triclinic Mg3ZnSi4As8 (space group P1) by GLLB-SC => CBM effective mass 0.19 m_e
monoclinic Ti2NbN3 (space group C2/m), C2/m-ordered, unlike-pair fraction 50% by DFT (PBE) => mean density of states in a window of roughly ±0.4 eV centred on E_F 0.452 states/eV per atom